Computed values

transition-state theory on HSE06-D3(BJ)//r²SCAN+rVV10 with a ωB97M-V cluster correction predicts that the reaction O-WCl4* + H2S → O-WCl3(SH)* + HCl (co-reactant's ligand exchange; following O-H* + WCl5 → O-WCl4* + HCl; the grafted W is bonded to one O and one OH of the surface) on low-cristobalite SiO2(101) with 4.9 single silanol groups per square nanometre (slab model with a 1.63 nm² lateral cell) (remark: r2SCAN+rVV10 missed its lab check on barriers; the products lie above the transition state; the saddle may be that of another motion) has a log10 of the rate of crossing the barrier in s⁻¹ (from the gas at 1 Torr, per free site, 100 °C) of 2.3, a log10 of the rate of crossing the barrier in s⁻¹ (from the gas at 1 Torr, per free site, 200 °C) of 2.4, a log10 of the rate of crossing the barrier in s⁻¹ (from the gas at 1 Torr, per free site, 300 °C) of 2.4, a log10 of the rate of crossing the barrier in s⁻¹ (from the gas at 1 Torr, per free site, 400 °C) of 2.5, a log10 of the rate constant of crossing the barrier in s⁻¹ (from the adsorbed state, 100 °C) of 3.0 and a log10 of the rate constant of crossing the barrier in s⁻¹ (from the adsorbed state, 200 °C) of 5.2.

DFT-r2SCAN predicts that a pair made of Al on a lattice site and interstitial F in diamond-cubic Ge (most favourable atomic arrangement for each defect charge) has a transition level above valence band (0/-2) of 0.36 eV, a pressure coefficient of the transition level's height above the valence band (0/-2) of -22 meV/GPa and a pressure coefficient of the transition level's depth below the conduction band (0/-2) of 69 meV/GPa.

r²SCAN+rVV10 + transition-state theory with a kT/h prefactor gives a •N≡Si2Ga center near the Si3N4 interface with polar Al0.25Ga0.75N surfaces (1.5 Å into the amorphous Si3N4 from interface 1, the metal face, (0001), of Al0.25Ga0.75N against Si3N4, total charge 0, reaction: N-H + H′2 → N-H′ + HH′) (remark: one path at one site in one model; not checked against measurements) a log10 of the zero-point-corrected forward rate per second (at 125 °C) of -4.5, a log10 of the zero-point-corrected forward rate per second (at 400 °C) of 2.9, a log10 of the zero-point-corrected reverse rate per second (at 125 °C) of -4.5 and a log10 of the zero-point-corrected reverse rate per second (at 400 °C) of 2.9.

rev-vdW-DF2 gives H* on Ir(100) (remark: this method missed its lab check) a formation energy (against H2(g)) of -0.64 eV.

r²SCAN+rVV10 predicts that initially bare 4H-SiC(11-20), after adsorbing 7.5 Cl per nm² (1.07 nm² cell) (remark: from a provisional projection) has a mean Cl-Si ICOHP (added Cl bonded to 1 Si) of -7.74 eV and a mean Cl-Si bond order ICOBI (added Cl bonded to 1 Si) of 0.89.

r²SCAN+rVV10//rev-vdW-DF2 predicts that the reaction Rh(CH2CHCH2)(CO)2* → Rh(CO)2* + CH2CHCH2* on Si-terminated MnP-type RhSi(011) (axes b < a < c) precovered with 3.8 CH2CHCH2 per nm² (slab area 1.58 × 10⁻¹⁴ cm² per cell) (remark: the same calculation in rev-vdW-DF2 missed its lab check on clean surfaces' barriers; the layer has a lower arrangement that the search missed; the saddle has no imaginary mode on a rigid slab; the surface itself rearranges) has an activation barrier from the adsorbed reactant of 0.52 eV and an energy of the transition state less that on the clean surface, both relative to the gas of 1.38 eV.

rev-vdW-DF2 gives the volatilization of 2 formula units of crystalline CdI2 as one Cd2I4 molecule (layered solid with P3m1 symmetry and 13 formula units per primitive unit cell) (remark: this method missed its lab check on differences between like compounds; this functional's sublimation energies depend on the pseudopotentials) a static sublimation energy (no vibrations) of 201.7 kJ/mol and a sublimation enthalpy at 298 K (estimated as the static energy minus 2RT) of 196.7 kJ/mol.

PBEsol + defect scattering theory predicts that a pair made of interstitial O and a Sc vacancy defect in intermetallic ScAl in Pm-3m, No. 221 (remark: not checked against measurements; may not be converged with the cell's size) has a residual resistivity in the dilute limit of 23.4 μΩ cm per at.%.

DFT-HSE06 gives a pair made of a Zr-on-Hf substitution and an O interstitial in polar orthorhombic HfO2 in Pca21, No. 29 (charge +1, spin 1/2, about C1 symmetry, nucleus: Zr with 8 O at 2.05 to 2.30 Å, part of the defect, 2.2 Å from the atom with the most spin) (remark: this charge is never the stable one; the electron may be partly the host's own; the isotropic part lacks core polarization) an axial ⁹¹Zr hyperfine coupling b (A∥ = a + 2b) of 0.36 MHz.

DFT-r2SCAN predicts that HfN (hafnium nitride) in Fm-3m, No. 225 (under [110] uniaxial tensile stress) has a lowest phonon frequency (over a small supercell's wavevectors without the translations, negative if imaginary, at 15% tensile strain) of 1.77 THz.

harmonic transition-state theory on rev-vdW-DF2 predicts that the surface reaction SiH3SiH* → SiH3* + SiH* on the Si termination of HfSi(210) indexed with b < c < a (remark: this method missed its lab check on barriers) has a log10 of the backward rate constant in s⁻¹ (300 °C, per site at unit coverages) of 8.4.

r²SCAN+rVV10 gives a rearranged, initially bare monoclinic ZrO2(001) surface in which 5.6 O atoms per nm² have each been replaced by 2 Cl (periodic surface cell, 1.07 nm² in area) (remark: a rebuilt layer, which a real surface needn't reach) a number of broken back bonds in the cell of 5.

transition-state theory on RPBE//r²SCAN+rVV10 predicts that the reaction PH3(g) → PH2* + H* (dissociative adsorption; PH2 goes to the Ga atom and H to the As atom) at two top atoms that face each other across a trough (bare Ga and bare As) on clean GaAs(110) (1.35 nm² cell) (remark: r2SCAN+rVV10 missed its lab check on barriers) has a log10 of the rate of crossing the barrier in s⁻¹ (from the gas at 1 Torr, per free site, 400 °C) of -1.4, a log10 of the rate of crossing the barrier in s⁻¹ (from the gas at 1 Torr, per free site, 550 °C) of -0.7 and a log10 of the rate of crossing the barrier in s⁻¹ (from the gas at 1 Torr, per free site, 700 °C) of -0.2.

DFT-r2SCAN gives intermetallic PtAl2 in Fm-3m, No. 225 (fluorite-type, 8 GPa isotropic pressure) a lattice constant a of 5.801 Å. As measured, PtAl2 (cF12, Fm-3m) at ambient pressure has a = 5.92 Å.

r²SCAN+rVV10 gives Si(111) (top Si atoms each bonded to one OH) after replacing 2.6 OH/nm² with Cl (periodic surface cell, 1.15 nm² in area) (remark: this method missed its lab check on level shifts) a highest occupied level of the slab's upper half (relative to vacuum) of -5.07 eV and a lowest unoccupied level of the slab's upper half (relative to vacuum) of -3.93 eV.

rev-vdW-DF2 gives Al(CH3CH(CH2)CH3)2(Me-AMD) adsorbed on the Al/Ir-terminated IrAl(110) surface (Me-amd: N,N'-dimethylacetamidinate) (remark: this method missed its lab check on binding energies) a harmonic free energy of adsorption at 10 Pa (300 °C) of -0.27 eV and a harmonic free energy of adsorption at 10 Pa (400 °C) of 0.08 eV.